HSE06-D3(BJ)//r2SCAN+rVV10 run on Si(110), with one H on each top Si atom, reaction aniline → NHPh* + H* (by N-H scission, opening one of the surface's Si-Si bonds), 1.25 nm² cell (remark: r2SCAN+rVV10 missed its lab check on barriers) finished: activation barrier from the adsorbed state = 1.59 eV, transition-state energy relative to the separated reactants = 1.01 eV
rev-vdW-DF2//r2SCAN+rVV10 run on hydroxylated α-cristobalite SiO2(101) surface with a single-silanol density of 4.9 OH/nm², etch step (*NH)(*O)2SiF + H(g) → (*O)2SiHF + *NH• (H• breaking the Si-N back bond, from the Si side; NH in place of one of the site's O neighbours), 1.63 nm² cell (remark: r2SCAN+rVV10 missed its lab check on barriers; semilocal DFT tends to lower or remove radicals' barriers; the saddle may be that of another motion) finished: activation energy from the adsorbed state = 1.57 eV, transition-state energy relative to the separated reactants = 1.50 eV, highest overall barrier between any state and a later state on the energy profile = 1.57 eV